DFT results

We ran DD-RSH-CAM on the Nb_Ti defect in Ba1 O9 Ti4 (space group Pmmn, no. 59) (4e (0.25, 0.54, 0.69)) and found that its (+/0) charge transition level below the CBM is 1.24 eV and its (0/−) charge transition level below the CBM is 0.28 eV.
We ran r²SCAN with HSE06 band edges on the F_O defect in Nb2 O15 P4 (space group P2_1, no. 4) (Wyckoff position 2a (0.16, 0.21, 0.32)) (remark: further charges may be stable) and found that its (+/0) charge transition level below the CBM is 1.26 eV.
When the N_i defect in B1 Ga7 N8 (space group Cm, no. 8) is calculated with r²SCAN with HSE06 band edges (remark: further charges may be stable), the (−/3−) charge transition level below the CBM is 0.18 eV.
When Li on Sn's site in alpha-SnO (space group P4/nmm) is calculated with hybrid DFT (HSE06), the (0/−) charge transition level below the CBM is 0.23 eV.
We ran r²SCAN with HSE06 band edges on the Nb_Ti defect in Ag2 O9 Ti4 (space group C2/m, no. 12) (crystallographic site 4i, (x, y, z) = (0.39, 0, 0.14)) (remark: further charges may be stable) and found that its (+/0) charge transition level below the CBM is 0.42 eV.
We ran r²SCAN with HSE06 band edges on the W_Ta defect in Mg2 N3 Ta1 (space group C2/m, no. 12) (remark: further charges may be stable) and found that its (+/0) charge transition level below the CBM is 0.25 eV.
We ran r²SCAN with HSE06 band edges on the Ti_Al defect in ordered Ga0.5Al0.5F3 (space group R-3, no. 148) and found that its (0/−) charge transition level below the CBM is 0.27 eV.
We ran r²SCAN with HSE06 band edges on vanadium on the Zn site in alpha-Zn2V2O7 and found that its (+/0) charge transition level below the CBM is 0.81 eV.
We ran r²SCAN with HSE06 band edges on the Fe_Ba defect in As1 B1 Ba3 O3 (space group P6_3/mmc, no. 194) (2b (0, 0, 0.25)) and found that its (−/2−) charge transition level below the CBM is 0.10 eV.
When the Nb_Hf defect in Ca1 Hf1 O7 Ti2 (space group P-1, no. 2) (crystallographic site 2i, (x, y, z) = (0.5, 0.76, 0.97)) is calculated with DD-RSH-CAM (remark: further charges may be stable), the (+/0) charge transition level below the CBM is 1.50 eV.
We ran hybrid DFT (HSE06) on the Cd_i defect in Cd1 N3 O6 Tl1 (space group R3, no. 146) (remark: further charges may be stable) and found that its (+/0) charge transition level below the CBM is 1.13 eV.
We ran r²SCAN with HSE06 band edges on Co on Zr's site in Ca2ZrO4 (space group Pbam) (remark: further charges may be stable) and found that its (2−/3−) charge transition level below the CBM is 0.09 eV.
We ran r²SCAN with HSE06 band edges on W on Nb's site in Ba6SnNb4O18 (space group R-3m) (site 6c at 0 0 0.45) (remark: further charges may be stable) and found that its (+/0) charge transition level below the CBM is 0.74 eV.
We ran r²SCAN+rVV10 with HSE06 band edges on the F_O defect in C9H6CrO3 (space group P2_1/m, no. 11) (Wyck. 4f, x/a = 0.43, y/b = 0.06, z/c = 0.28) and found that its (0/−) charge transition level below the CBM is 0.66 eV.
We ran r²SCAN with HSE06 band edges on the F_O defect in Ga1 Nb1 O4 (space group C2/m, no. 12) (crystallographic site 4i, (x, y, z) = (0.14, 0, 0.02)) (remark: further charges may be stable) and found that its (+/0) charge transition level below the CBM is 0.88 eV.
When the Mg_i defect in Ba1 Mg1 O2 (space group Cmcm, no. 63) is calculated with r²SCAN with HSE06 band edges (remark: further charges may be stable), the (+/0) charge transition level below the CBM is 0.04 eV.
When the Vac_Sb defect in trigonal GeSb2Te4 is calculated with hybrid DFT (HSE06), the (0/−) charge transition level below the CBM is 0.59 eV, the (−/2−) charge transition level below the CBM is 0.59 eV and the (2−/3−) charge transition level below the CBM is 0.59 eV.
When vanadium substituting for Cd in Be1 Cd2 O3 (space group Cmc2_1, no. 36) is calculated with r²SCAN with HSE06 band edges (remark: further charges may be stable), the (3+/2+) charge transition level below the CBM is 0.83 eV.
When the Ti_Sr defect in O3 Sr1 Ti1 (space group P4mm, no. 99) is calculated with r²SCAN with HSE06 band edges (remark: further charges may be stable; By its imaginary polar vibration the perfect crystal would distort at 0 K, and these numbers are for the undistorted form), the (2+/+) charge transition level below the CBM is 0.66 eV.
When the Ta_Lu defect in M-type LuTaO4 is calculated with r²SCAN with HSE06 band edges, the (0/−) charge transition level below the CBM is 0.53 eV.
We ran r²SCAN with HSE06 band edges on the Pr_Na defect in B1 Na2 O3 Rb1 (space group Pmmn, no. 59) (remark: further charges may be stable; 4f levels left out) and found that its (+/0) charge transition level below the CBM is 0.39 eV.
When interstitial Sr in Sr2NbN3 (space group C2/c) is calculated with r²SCAN with HSE06 band edges (remark: further charges may be stable), the (+/0) charge transition level below the CBM is 0.68 eV.
We ran r²SCAN+rVV10 with HSE06 band edges on the Hf_Zn defect in zinc-blende ZnTe and found that its (−/2−) charge transition level below the CBM is 0.16 eV.
When Nb on Zr's site in Ba2ZrTiO6 (space group Fm-3m) is calculated with DD-RSH-CAM (remark: further charges may be stable), the (+/0) charge transition level below the CBM is 0.67 eV.
When the F_O defect in Ba2 Bi1 O4 (space group P1, no. 1) (Wyckoff position 1a (0.63, 0.63, 0.18)) is calculated with r²SCAN with HSE06 band edges (remark: further charges may be stable), the (+/−) charge transition level below the CBM is 0.07 eV.
When the W_V defect in Ir1 O9 V3 (space group C2/c, no. 15) (8f lattice site located at 0.12, 0.1, 0.18) is calculated with r²SCAN with HSE06 band edges (remark: further charges may be stable), the (+/0) charge transition level below the CBM is 0.36 eV.
We ran r²SCAN with HSE06 band edges on the O_i defect in In2 O6 Te1 (space group P321, no. 150) and found that its (0/2−) charge transition level below the CBM is 0.09 eV.
When the Mo_V defect in Al1 O4 V1 (space group C2/m, no. 12) is calculated with r²SCAN with HSE06 band edges (remark: further charges may be stable), the (+/0) charge transition level below the CBM is 0.73 eV.
We ran r²SCAN with HSE06 band edges on Mn on Ba's site in Ba3P6O6N8 (space group P-3) (site 2d at 1/3 2/3 0.11) (remark: further charges may be stable) and found that its (−/3−) charge transition level below the CBM is 0.70 eV.
We ran DD-RSH-CAM on the Ti_i defect in In2 O5 Ti1 (space group Pnma, no. 62) (remark: further charges may be stable) and found that its (4+/3+) charge transition level below the CBM is 0.74 eV.
We ran r²SCAN with HSE06 band edges on the F_O defect in Nb2 O9 Sr4 (space group P6_3/m, no. 176) (6h position, fractional coordinates 0.45, 0.04, 0.25) and found that its (+/0) charge transition level below the CBM is 1.02 eV and its (0/−) charge transition level below the CBM is 0.63 eV.
We ran r²SCAN with HSE06 band edges on the Vac_N defect in La5 N1 O2 S4 (space group C2/m, no. 12) (remark: further charges may be stable) and found that its (2+/+) charge transition level below the CBM is 0.36 eV.